Simulation summary

Cr3 Cs1 O1 S3 in Cmmm | DFT (r2SCAN) | ΔH_f -1.3 eV per atom
In2 Te3 in P2₁/c | r2SCAN+rVV10 | ΔH_f -0.4 eV per atom [measured: In2 Te3 (F-43m): formation enthalpy = -0.397 eV/atom (298 K)]
LuIrBe in Imm2 | DFT (r2SCAN) | ΔH_f -0.7 eV per atom
As2 Fe1 K1 Ni1 in Pmma | DFT (r2SCAN) | ΔH_f -0.4 eV per atom
Hf1 In1 Rh2 in Fm3̄m | DFT (r2SCAN) | ΔH_f -0.9 eV per atom
Ruddlesden-Popper Sr₂TiO₄ | r2SCANh | ΔH_f -3.4 eV per atom [measured: formation enthalpy = -2287.8 kJ/mol (tetragonal, 298 K)]
Cu2 Hg1 S4 Si1 in I4̄2m | HSEsol | ΔH_f -0.6 eV per atom
GeS2Br6F6 in R-3m | r2SCAN+D4 | ΔH_f -1.2 eV per atom
H3 In1 O3 in Cc | r2SCAN+rVV10 | ΔH_f -1.4 eV per atom [measured: H3 In1 O3 (Im-3): formation enthalpy = -895 kJ/mol (298 K)]
Ba1 La1 O6 Ti2 in Fm3̄m | r2SCAN+U | ΔH_f -3.5 eV per atom
Al1 In2 P3 in I4̄m2 | hybrid DFT (HSE06) | ΔH_f -0.5 eV per atom
F7 Fe2 Li1 in I2₁2₁2₁ | r2SCAN+U | ΔH_f -2.7 eV per atom
Cu5 Ge2 S7 in C2 | DFT-PBE | ΔH_f -0.3 eV per atom
Ba2 Mn1 O6 Po1 in Fm3̄m | r2SCAN+U | ΔH_f -2.3 eV per atom
Li4LaMg4Al4 in I4/mmm | DFT-PBE | ΔH_f -0.2 eV per atom
Co3 Mn3 P4 Y1 in P6̄m2 | DFT-PBE | ΔH_f -0.8 eV per atom
Cr1 Na2 O4 Ti1 in C2/m | r2SCAN+U | ΔH_f -2.5 eV per atom
Cr1 Cs2 Mn1 O4 in Cmc2₁ | r2SCAN+rVV10 | ΔH_f -2.0 eV per atom
Rh3 Ti5 in Im3̄m | DFT-PBE | ΔH_f -0.6 eV per atom
CsSnCl3 in P213 | DFT-PBE | ΔH_f -1.5 eV per atom
B4 Hf1 Sc1 in P6/mmm | DFT (r2SCAN) | ΔH_f -1.0 eV per atom
NpGa6 in P4bm | DFT (r2SCAN) | ΔH_f -0.3 eV per atom
Be1 Cu1 P1 in F4̄3m | HSEsol | ΔH_f -0.2 eV per atom
Cr2 K1 Mn1 S5 in C2/m | DFT (r2SCAN) | ΔH_f -1.1 eV per atom